Task: estimate the DFT (r2SCAN) result for Cl at the (11-21)[1-100] symmetric tilt grain boundary in hcp Ru (substituting for Ru, 1.19 solute atoms per nm²).
Answer: shortest Cl-Ru contact 2.32 Å, Bader charge qB of the Cl impurity -0.52 e and change in grain boundary normal expansion with respect to the clean boundary 0.01 Å